At the r2SCAN+SOC level, the (001) Ag3Au2Zn6 surface (C2/m) (film thickness 10.0 Å) (remark: doubtful: it includes the strain energy of another functional's geometry) shows a surface energy per unit area of 0.92 J m⁻².
At the MACE-MPA-0 (machine-learned potential) level, the (11-20) CSc5 surface (R-3m) (film thickness 9.8 Å) shows a surface energy per unit area of 1.40 J m⁻².
At the GGA-PBEsol level, the (100) FeNaP surface (P4/nmm) (film thickness 11.3 Å) shows a surface energy per unit area of 1.32 J m⁻².
According to HSE, the (11-20) CdCs2K2P2 surface (R-3m) (film thickness 11.5 Å) has a surface energy per unit area of 0.24 J m⁻².